DFT results

Crystal & System & Functional & Remark & Result \\
\hline
a-SiO$_{2}$ slab with 4.1 surface OH per nm² & bis(2,4-dimethylpentadienyl)ruthenium adsorbed on a full inhibitor layer of bis(dimethylamino)dimethylsilane (bound by SiMe2(NMe2)2 + H* → SiC4H12N* + C2H7N; 2.1 per nm²), less one molecule per cell,, 1.45 nm² cell, gas at 10 Pa & transition-state theory on HSE06-D3(BJ)//r2SCAN+rVV10 & not checked against measurements; one patch of a glass that a learned potential made; the reference layer relaxed to a lower form; the slab has a lower form; with estimated vibrations & base-10 logarithm of the equilibrium fractional coverage of the intact adsorbate at 250 °C, without reactions -7.6 \\
clean (110) surface of tungsten & tetrakis(dimethylamido)hafnium adsorbed on a full inhibitor layer of trichloro(propyl)silane (bound by Si(nPr)Cl3 → SiC3H7* + 3 Cl*; 1.3 per nm²), less one molecule per cell,, 1.48 nm² cell, gas at 10 Pa & transition-state theory on rev-vdW-DF2//r2SCAN+rVV10 & not checked against measurements; the inhibitors move aside, over an unknown barrier; with estimated vibrations & base-10 logarithm of the equilibrium fractional coverage of the intact adsorbate at 250 °C, without reactions 0.0 \\
clean (0001) surface of ruthenium & bis(ethylcyclopentadienyl)ruthenium adsorbed on a full inhibitor layer of acetic acid (bound by AcOH → C2H3O2* + ½ H2; 7.6 per nm²), less one molecule per cell,, 1.57 nm² cell, gas at 10 Pa & transition-state theory on optB88-vdW//r2SCAN+rVV10 & not checked against measurements; with estimated vibrations & base-10 logarithm of the equilibrium fractional coverage of the intact adsorbate at 250 °C, without reactions -7.4 \\
amorphous Si$_{3}$N$_{4}$ surface with 4.3 NH$_{2}$ nm⁻² and 4.3 NH nm⁻² & MoCl5 adsorbed on a full inhibitor layer of butylamine (bound by BuNH2 → C4H11N*; 1.7 per nm²), 1.16 nm² cell, gas at 10 Pa & transition-state theory on r2SCAN+rVV10 & not checked against measurements; one patch of a glass that a learned potential made; the slab has a lower form; with estimated vibrations & base-10 logarithm of the equilibrium fractional coverage of the intact adsorbate at 400 °C, without reactions 0.0 \\